Computed values

Task: estimate the LDA result for Al1 Bi3 Cs3 Ga2 H3 (R3).
Answer: Debye temperature (elastic) 184.2 K

Task: estimate the WC result for Mg8 Ni1 Pt2 (C2/m).
Answer: electronic DOS in a window of about ±0.4 eV centered on the Fermi energy 0.384 states/eV per atom

Task: estimate the MACE-MPA-0 (machine-learned potential) result for Nb1 Ni2 Si4 Ta3 (Cm).
Answer: cell volume per atom 14.0 Å3/atom

Q: What does rSCAN give for Ir1 Pt2 Rh1 Sc2 Zn2 (P-4m2)?
A: The electronic DOS in a window of about ±0.4 eV centered on the Fermi energy is 0.372 states/eV per atom.

Task: estimate the r2SCAN+D3(BJ)-ATM result for Pt replacing Au in Au2 Ti1 (I4/mmm) (substitution level 1/18).
Answer: electronic DOS in a window of about ±0.4 eV centered on the Fermi energy 0.539 states/eV per atom, spin polarization ratio near the Fermi energy 26.11 %, net spin magnetization integrated over the cell 2.866 Bohr magnetons and largest single-site spin moment (m_max) 0.557 Bohr magnetons

Task: estimate the PBEsol result for a neutral Ce-on-Ba antisite defect in Ba1 Ce1 N2 (P63/mmc) (32 atoms per supercell, pure elements as reference).
Answer: formation energy E_f -1.00 eV

Q: What does PBEsol give for the (100) surface of LaAgZn2 (Pnma) (10.5 Å film)?
A: The electronic DOS in a window of about ±0.2 eV centered on the Fermi energy is 0.721 states/eV per atom.

Task: estimate the r2SCAN result for O8 Sb2 Sr1 Zr1 (Cmmm).
Answer: bulk modulus B 169 GPa

Task: estimate the rVV10 result for a two-dimensional crystal of Cl2 O2 Pb2 Sr1 (C2/m) (2L).
Answer: conduction-band effective mass 0.55 mₑ

Task: estimate the HSE06 result for the (1 1 0) facet of Cu1 Pd1 V3 (I4mm) (film 4.2 angstroms in thickness).
Answer: electronic DOS in a window of about ±0.2 eV centered on the Fermi energy 0.721 states/eV per atom

Q: What does HSE06 give for the (001) surface of MoCo2 (Cmcm) (6.1 Å film)?
A: The net magnetic moment μ is 0.96 Bohr magnetons per atom.

Task: estimate the PBEsol result for the (0 0 1) facet of Ir1 Zn1 Zr2 (P21/m) (film 12.2 angstroms in thickness).
Answer: work function 3.24 eV